SevenNet-0 (machine-learned potential) run on α-MoSi2 (I4/mmm), (001) surface, 15.6 Å film finished: γ_surf = 1.18 J/m^2